Simulation summary

When rhombohedral Au2NiPt in R3m is calculated with r²SCAN, the plasma frequency is 5.75 eV, the rms Fermi velocity is 6.94 ×10⁵ m/s, the resistivity times mean free path is 10.8 ×10⁻¹⁶ Ω m², the lowest plasma frequency is 3.51 eV, the highest plasma frequency is 6.60 eV and the resistivity times mean free path along best axis is 8.11 ×10⁻¹⁶ Ω m².

We ran r²SCAN on monoclinic GeO28S8Sr2 in P2_1/c and found that its elastic constant (C11) is 42.5 GPa, its elastic constant (C12) is 13.7 GPa, its elastic constant (C13) is 11.6 GPa, its elastic constant (C22) is 46.3 GPa, its elastic constant (C23) is 17.2 GPa and its elastic constant (C33) is 46.5 GPa.

We ran r2SCAN+rVV10 on triclinic C15H13FN2O3 in P-1 and found that its energy of formation is -0.26 eV per atom.

When barysilite (MnO21Pb8Si6) is calculated with HSE06, the sizes of the largest moments within atomic spheres (Mn) is 4.32 μB.

We ran r2SCAN+rVV10 on CdIn6Br8 in R-3 and found that its band centre from the valence band top (filled shells, Br 4p) is -2.47 eV.

When orthorhombic In5La in Immm is calculated with r²SCAN, the mean Bader basin volume (La) is 24.2 Å³ and the mean Bader basin volume (In) is 27.2 Å³.

We ran HSE06 on UO2At in Cmcm and found that its calculated least direct gap is 1.22 eV.

We ran r²SCAN on orthorhombic Hf5In6Zr in Cmmm and found that its electrons per atom (filled shells, In 5p) is 2.3 and its band centre from the Fermi level (filled shells, In 5p) is -3.13 eV.

We ran r2SCAN+rVV10 on trigonal Br6CsLiPt in P312 and found that its distance to the next valence band is 0.00 eV.

When trigonal BiCaCl6Li in P-31c is calculated with r2SCAN shifted to the HSE06 gap + spin-orbit coupling, the refractive index at 589 nm (across c) is 2.03 and the refractive index at 589 nm (along c) is 1.99.

When tetragonal Ge2LaMg2 in I4/mmm is calculated with r²SCAN, the bulk modulus is 64 GPa.

We ran r²SCAN on monoclinic LiNa3S6Th2 in C2/m and found that its electrons per atom (filled shells, Th 6d) is 2.3, its electrons per atom (filled shells, Th 5f) is 0.7, its band centre from the valence band top (filled shells, Th 5f) is -0.64 eV, its electrons per atom (filled shells, S 3p) is 4.9 and its band centre from the valence band top (filled shells, S 3p) is -1.07 eV.

We ran r2SCAN+U on trigonal AlBa2F11Mn2 in P3_2 and found that its calculated band gap is 4.19 eV.

When orthorhombic AgY3 in Immm is calculated with r²SCAN, the electrons per atom (filled shells, Y 4d) is 2.1, the band centre from the Fermi level (filled shells, Y 4d) is -1.06 eV, the electrons per atom (filled shells, Ag 4d) is 9.7 and the band centre from the Fermi level (filled shells, Ag 4d) is -5.13 eV.

When monoclinic Au2NiY8 in C2/m is calculated with r²SCAN, the elastic constant (C44) is 30.8 GPa, the elastic constant (C55) is 11.8 GPa, the elastic constant (C66) is 34.4 GPa, the elastic constant (C15) is -3.2 GPa, the elastic constant (C25) is 2.2 GPa and the elastic constant (C35) is -9.7 GPa.

When orthorhombic BiBr4Gd3O4 in Amm2 is calculated with r2SCAN+rVV10, the volume is 20.5 Å³ per atom.

We ran r²SCAN on Pr5B2C5 in P4/ncc and found that its mean interband ε2 from 800 to 2500 nm is 13.

We ran r2SCAN + spin-orbit coupling on orthorhombic Ce3CrN6 in Cmc2_1 and found that its r2SCAN gap with the coupling is 1.35 eV.

When Zr3Zn2Ga4 in C2/m is calculated with r²SCAN, the volume is 17.2 Å³ per atom.

We ran r²SCAN on rhombohedral Mg2NSb in R-3m and found that its reflectance (450 nm) is 45 %, its reflectance (550 nm) is 53 %, its reflectance (633 nm) is 47 % and its reflectance (650 nm) is 44 %.

When tetragonal AgInMn2Te4 in I-42m is calculated with r2SCAN+rVV10, the bulk modulus is 43 GPa.

We ran r²SCAN on tetragonal RhTiZr in P4/nmm and found that its colour CIELAB (L*) is 82, its colour CIELAB (a*) is 1, its colour CIELAB (b*) is 9 and its colour CIELAB (C*) is 9.

When trigonal Ce2O6Pa in P-3m1 is calculated with r²SCAN, the electrons per atom (filled shells, Pa 5f) is 1.5, the band centre from the Fermi level (filled shells, Pa 5f) is -4.16 eV, the electrons per atom (filled shells, O 2p) is 4.6 and the band centre from the Fermi level (filled shells, O 2p) is -4.29 eV.

When orthorhombic In2Y2Zn in Amm2 is calculated with r²SCAN, the plasma frequency is 4.09 eV, the rms Fermi velocity is 5.04 ×10⁵ m/s, the resistivity times mean free path is 16.2 ×10⁻¹⁶ Ω m², the lowest plasma frequency is 3.38 eV, the highest plasma frequency is 4.96 eV and the resistivity times mean free path along best axis is 12.2 ×10⁻¹⁶ Ω m².